First-principles data

Gd₂ThC₂I in P-3m1, trigonal was studied in r²SCAN, where its density ρ equals 8.67 g/cm3, its energy above the convex hull of competing phases equals -11 meV/atom, its energy of cohesion equals 5.83 eV per atom and its total density of states (TDOS) at EF equals 0.24 per eV per atom.
Within r²SCAN, the (001) surface of Zr12P13Se11 in Pmm2 is found to have a surface energy of 0.07 J m-2.
a Cs₂NbVO₆(100) slab in P2₁/m, monoclinic was studied in r2SCAN+rVV10, where its surface energy equals 0.43 J m-2.
SnO doped to 10^18.15 cm⁻³ with sodium, grown at 325 °C in 10^−2.5 bar of hydrogen with the anion chemical potential a fraction 1 of the way from the anion-poor to the anion-rich limit, and subsequently annealed at 275 °C was studied in VASP (PBEsol with hybrid band edges) (remark: hydrogen from H2 or its compound with the anion, whichever gives it the lower chemical potential), where its log₁₀ of the hole density in cm⁻³ equals 18.09.
a Li₂BaPd₂(110) slab in I4/mmm, tetragonal was studied in r²SCAN, where its electron work function equals 2.65 eV.
Li₂ThBi₂ in P-3m1, trigonal was studied in r2SCAN+rVV10, where its minimum swap energy ΔE_swap over pairs of unlike atoms equals 2.71 eV.
delafossite AgAlO₂ in R-3m, rhombohedral was studied in r2SCAN+rVV10, where its calculated minimum direct energy gap equals 3.33 eV.
PdSn₁₇Se₃₆ in P-3m1, trigonal was studied in r2SCAN+rVV10, where its net spin moment equals 0.00 μB/atom.